According to r²SCAN+rVV10, SnSbTe4 (C2/m) has a mean Bader basin volume V_Bader of Sn of 23.0 Å3, a mean Bader basin volume V_Bader of Sb of 25.3 Å3 and a mean Bader basin volume V_Bader of Te of 34.7 Å3.
According to r2SCAN, Pr4B4O11F2 (C2/c) has a mean Bader basin volume V_Bader of Pr of 16.2 Å3, a mean Bader basin volume V_Bader of B of 1.3 Å3, a mean Bader basin volume V_Bader of O of 12.5 Å3 and a mean Bader basin volume V_Bader of F of 12.6 Å3.
At the r2SCAN level, MgRuSn (Fdd2) shows a mean Bader basin volume V_Bader of Mg of 5.3 Å3, a mean Bader basin volume V_Bader of Ru of 23.6 Å3 and a mean Bader basin volume V_Bader of Sn of 22.0 Å3.
At the r2SCAN level, tetragonal HfTiZn (P4/mmm) shows a mean Bader basin volume V_Bader of Hf of 20.3 Å3, a mean Bader basin volume V_Bader of Ti of 13.2 Å3 and a mean Bader basin volume V_Bader of Zn of 19.9 Å3.
At the r2SCAN level, orthorhombic Sc5Ru6Sn (Cmmm) shows a mean Bader basin volume V_Bader of Sc of 9.9 Å3, a mean Bader basin volume V_Bader of Ru of 21.5 Å3 and a mean Bader basin volume V_Bader of Sn of 17.0 Å3.
According to r2SCAN, orthorhombic Y3Cu3Ga8 (Immm) has a mean Bader basin volume V_Bader of Y of 15.7 Å3, a mean Bader basin volume V_Bader of Cu of 15.1 Å3 and a mean Bader basin volume V_Bader of Ga of 18.8 Å3.
According to r2SCAN, tetragonal Fe2AlGe (P4/mmm) has a mean Bader basin volume V_Bader of Fe of 14.3 Å3, a mean Bader basin volume V_Bader of Al of 6.7 Å3 and a mean Bader basin volume V_Bader of Ge of 13.8 Å3.
According to r2SCAN, tetragonal YMgPd6 (P4/mmm) has a mean Bader basin volume V_Bader of Y of 13.0 Å3, a mean Bader basin volume V_Bader of Mg of 5.5 Å3 and a mean Bader basin volume V_Bader of Pd of 18.5 Å3.
According to r²SCAN+rVV10, triclinic AgSe6Br2 (P-1) has a mean Bader basin volume V_Bader of Ag of 18.5 Å3, a mean Bader basin volume V_Bader of Se of 26.1 Å3 and a mean Bader basin volume V_Bader of Br of 32.4 Å3.
According to r²SCAN+rVV10, trigonal ZnTe (P-3m1) has a mean Bader basin volume V_Bader of Zn of 15.7 Å3 and a mean Bader basin volume V_Bader of Te of 40.7 Å3.
At the r²SCAN+rVV10 level, orthorhombic CH3Br (Cmc21) shows a mean Bader basin volume V_Bader of C of 10.6 Å3, a mean Bader basin volume V_Bader of H of 6.1 Å3 and a mean Bader basin volume V_Bader of Br of 34.4 Å3.
At the r²SCAN+rVV10 level, triclinic C16H14Cl2Mo2N6O5 (P-1) shows a mean Bader basin volume V_Bader of Mo of 9.7 Å3, a mean Bader basin volume V_Bader of C of 10.6 Å3, a mean Bader basin volume V_Bader of O of 18.1 Å3, a mean Bader basin volume V_Bader of N of 12.4 Å3, a mean Bader basin volume V_Bader of H of 5.7 Å3 and a mean Bader basin volume V_Bader of Cl of 32.1 Å3.
At the r2SCAN level, FeCoAl2 (I4/mmm) shows a mean Bader basin volume V_Bader of Fe of 17.6 Å3, a mean Bader basin volume V_Bader of Co of 18.3 Å3 and a mean Bader basin volume V_Bader of Al of 5.9 Å3.
According to r2SCAN, Sr2GdNbO6 (P21/c) has a mean Bader basin volume V_Bader of Sr of 16.6 Å3, a mean Bader basin volume V_Bader of Gd of 14.1 Å3, a mean Bader basin volume V_Bader of Nb of 8.9 Å3 and a mean Bader basin volume V_Bader of O of 14.5 Å3.
At the r2SCAN level, NiIr2Pt (I-4m2) shows a mean Bader basin volume V_Bader of Ni of 9.6 Å3, a mean Bader basin volume V_Bader of Ir of 14.9 Å3 and a mean Bader basin volume V_Bader of Pt of 15.1 Å3.
At the r2SCAN level, monoclinic BaSnNb2O8 (C2/m) shows a mean Bader basin volume V_Bader of Ba of 26.4 Å3, a mean Bader basin volume V_Bader of Sn of 9.7 Å3, a mean Bader basin volume V_Bader of Nb of 11.9 Å3 and a mean Bader basin volume V_Bader of O of 18.0 Å3.
According to r²SCAN+rVV10, monoclinic Cs2BaCdBr6 (P21/c) has a mean Bader basin volume V_Bader of Cs of 40.7 Å3, a mean Bader basin volume V_Bader of Ba of 27.4 Å3, a mean Bader basin volume V_Bader of Cd of 16.8 Å3 and a mean Bader basin volume V_Bader of Br of 42.7 Å3.
According to r²SCAN+rVV10, monoclinic RaLaBr5 (C2/c) has a mean Bader basin volume V_Bader of Ra of 31.4 Å3, a mean Bader basin volume V_Bader of La of 21.0 Å3 and a mean Bader basin volume V_Bader of Br of 35.2 Å3.
At the r2SCAN level, monoclinic Zr4NiCuP2 (Pm) shows a mean Bader basin volume V_Bader of Zr of 14.9 Å3, a mean Bader basin volume V_Bader of Ni of 17.5 Å3, a mean Bader basin volume V_Bader of Cu of 17.6 Å3 and a mean Bader basin volume V_Bader of P of 20.2 Å3.
At the r²SCAN+rVV10 level, trigonal CsYGeI6 (P312) shows a mean Bader basin volume V_Bader of Cs of 40.9 Å3, a mean Bader basin volume V_Bader of Y of 15.9 Å3, a mean Bader basin volume V_Bader of Ge of 19.2 Å3 and a mean Bader basin volume V_Bader of I of 52.8 Å3.
At the r²SCAN+rVV10 level, C17H17BrO3 (P-1) shows a mean Bader basin volume V_Bader of C of 8.8 Å3, a mean Bader basin volume V_Bader of H of 6.7 Å3, a mean Bader basin volume V_Bader of O of 17.0 Å3 and a mean Bader basin volume V_Bader of Br of 35.5 Å3.
At the r2SCAN level, cubic Sc4RhIn12 (Im-3m) shows a mean Bader basin volume V_Bader of Sc of 14.0 Å3, a mean Bader basin volume V_Bader of Rh of 21.1 Å3 and a mean Bader basin volume V_Bader of In of 25.5 Å3.
According to r²SCAN+rVV10, monoclinic YGeCl5 (C2/c) has a mean Bader basin volume V_Bader of Y of 14.1 Å3, a mean Bader basin volume V_Bader of Ge of 19.6 Å3 and a mean Bader basin volume V_Bader of Cl of 32.2 Å3.
At the r²SCAN+rVV10 level, rhombohedral Ac2IrTe (R-3m) shows a mean Bader basin volume V_Bader of Ac of 26.5 Å3, a mean Bader basin volume V_Bader of Ir of 35.2 Å3 and a mean Bader basin volume V_Bader of Te of 44.0 Å3.
According to r2SCAN, tetragonal SrNi4In6 (I-42m) has a mean Bader basin volume V_Bader of Sr of 18.5 Å3, a mean Bader basin volume V_Bader of Ni of 15.3 Å3 and a mean Bader basin volume V_Bader of In of 22.8 Å3.
At the r2SCAN level, KSrAsO4·8H2O (I41md) shows a mean Bader basin volume V_Bader of K of 19.2 Å3, a mean Bader basin volume V_Bader of Sr of 17.1 Å3, a mean Bader basin volume V_Bader of H of 1.8 Å3, a mean Bader basin volume V_Bader of As of 8.3 Å3 and a mean Bader basin volume V_Bader of O of 18.0 Å3.
At the r2SCAN level, cubic Nb6FeCo (Pm-3) shows a mean Bader basin volume V_Bader of Nb of 16.4 Å3, a mean Bader basin volume V_Bader of Co of 16.9 Å3 and a mean Bader basin volume V_Bader of Fe of 16.4 Å3.
At the r2SCAN level, orthorhombic YAlTiO5 (Pbam) shows a mean Bader basin volume V_Bader of Y of 12.2 Å3, a mean Bader basin volume V_Bader of Al of 3.1 Å3, a mean Bader basin volume V_Bader of Ti of 7.5 Å3 and a mean Bader basin volume V_Bader of O of 12.9 Å3.
According to r2SCAN, FrIrTeO6 (Imma) has a mean Bader basin volume V_Bader of Fr of 35.4 Å3, a mean Bader basin volume V_Bader of Ir of 11.3 Å3, a mean Bader basin volume V_Bader of Te of 8.7 Å3 and a mean Bader basin volume V_Bader of O of 12.9 Å3.
At the r2SCAN level, orthorhombic SrCu2ZnAl (Imm2) shows a mean Bader basin volume V_Bader of Sr of 18.6 Å3, a mean Bader basin volume V_Bader of Cu of 20.0 Å3, a mean Bader basin volume V_Bader of Zn of 21.9 Å3 and a mean Bader basin volume V_Bader of Al of 14.2 Å3.
At the r2SCAN level, cubic MnZr4S8 (F-43m) shows a mean Bader basin volume V_Bader of Mn of 14.3 Å3, a mean Bader basin volume V_Bader of Zr of 12.9 Å3 and a mean Bader basin volume V_Bader of S of 28.4 Å3.
According to r2SCAN, orthorhombic Ba4Cu3Ga (Pmm2) has a mean Bader basin volume V_Bader of Ba of 33.8 Å3, a mean Bader basin volume V_Bader of Cu of 30.0 Å3 and a mean Bader basin volume V_Bader of Ga of 34.4 Å3.